## W-Mo compound WMo in R3, neutral vacant tungsten site (VW) (14-fold site), 32-atom cell, W-rich growth conditions
DFT (PBEsol) results
formation enthalpy: 3.67 eV

## zirconium tin platinum sulfide (ZrSnPtS6) in Cm, neutral vacant tin site (VSn), 36-atom simulation cell, with respect to the elemental phases
r²SCAN+rVV10 results
formation enthalpy: 4.17 eV

## Sr6SeTe5 in C2/m, neutral antisite selenium on the tellurium sublattice (SeTe) (site 3 of 3), 36-atom simulation cell, with respect to the elemental phases
r2SCAN meta-GGA results
formation enthalpy: -0.55 eV

## MgHgZnS3 in P3m1, neutral Mg interstitial, 48-atom cell, from the pure elements
DFT-LDA results
remark: doubtful: it includes the strain energy of another functional's geometry
formation enthalpy: -0.25 eV

## MgLa3Ag4 in P4/mmm, neutral Ag vacancy (13-fold site), 32-atom cell, from the pure elements
r²SCAN+D3(BJ)+SOC results
remark: doubtful: it includes the strain energy of another functional's geometry
formation enthalpy: 1.02 eV

## Ti3Zr3Ge2P in P-62m, neutral vacant germanium site (VGe), 27-atom simulation cell, with respect to the elemental phases
HSE06 hybrid DFT results
remark: doubtful: it includes the strain energy of another functional's geometry
formation enthalpy: 4.74 eV

## La8SiSb5 in I-4, neutral nitrogen in an interstitial position (N(i)), 28-atom simulation cell, with respect to the elemental phases
DFT (PBEsol) results
formation enthalpy: -1.76 eV

## TaV5C6 in C2/m, neutral C vacancy (site 2 of 2), 36-atom cell, from the pure elements
PET-OMAD-S (machine-learned potential) results
formation enthalpy: -0.54 eV

## half-Heusler SnPtMg, neutral antisite platinum on the tin sublattice (PtSn), 24-atom simulation cell, with respect to the elemental phases
MS2 results
remark: doubtful: it includes the strain energy of another functional's geometry
formation enthalpy: 1.66 eV

## Ag7Cu2 in C2/m, neutral Ag vacancy (site 4 of 4), 27-atom cell, Cu-rich
r²SCAN+SOC results
remark: doubtful: it includes the strain energy of another functional's geometry
formation enthalpy: 1.02 eV

## Cr-Ag compound CrAg8 in I4/mmm, neutral vacant silver site (VAg) (next to 11 Ag and 1 Cr), 27-atom cell, Cr-rich growth conditions
r2SCAN meta-GGA results
formation enthalpy: 0.90 eV

## BaAl4O7 in C2/c, neutral O vacancy (site 3 of 4), 48-atom cell, from the pure elements
HSE06 hybrid DFT results
formation enthalpy: 6.14 eV

## magnesium lutetium aluminum oxide (MgLuAlO4) in R3m, neutral vacant oxygen site (VO) (next to 1 Al and 3 Mg), 28-atom simulation cell, with respect to the elemental phases
PBEsol+D3(BJ) results
remark: doubtful: it includes the strain energy of another functional's geometry
formation enthalpy: 6.60 eV

## Ga4NAs3 in Amm2, neutral N vacancy, 32-atom cell, from the pure elements
HSE06 hybrid DFT results
remark: doubtful: it includes the strain energy of another functional's geometry
formation enthalpy: 1.10 eV

## indium gallium aluminum phosphide (InGa6AlP8) in P1, neutral vacant phosphorus site (VP) (site 4 of 8), 32-atom simulation cell, with respect to the elemental phases
DFT (PBEsol) results
formation enthalpy: 2.23 eV

## La-Fe-Al compound LaFeAl11 in P-1, neutral vacant aluminum site (VAl) (next to 8 Al and 1 Fe), 26-atom simulation cell, with respect to the elemental phases
PET-MAD-S 1.6 (machine-learned potential) results
formation enthalpy: 0.78 eV